| compound | system | method | remark | vertical trap level above E_V of Si0.75Ge0.25, charge state 0 → -1 [eV] | lattice relaxation energy following the vertical 0 → -1 transition [eV] | vertical trap level above E_V of Si0.75Ge0.25, charge state -1 → 0 [eV] | lattice relaxation energy following the vertical -1 → 0 transition [eV] | mass-weighted atomic displacement on charge capture or emission, ΔQ (0/-1) [amu^½ Å] |
|---|---|---|---|---|---|---|---|---|
| V_Si near the SiO2/Si0.75Ge0.25(001) interface (Si0.75Ge0.25 pseudomorphic to Si) | 3.5 Å into the Si0.75Ge0.25 from interface 1, at a site bonded to 1 Ge + 3 Si | hybrid DFT (HSE06) | one site in one model; a nearby site is lower; a lower state of another sort isn't counted; includes a wider rearrangement of the stack; not converged with the cell's size; this method missed its lab check | 0.59 | 0.17 | 0.27 | 0.16 | 2.3 |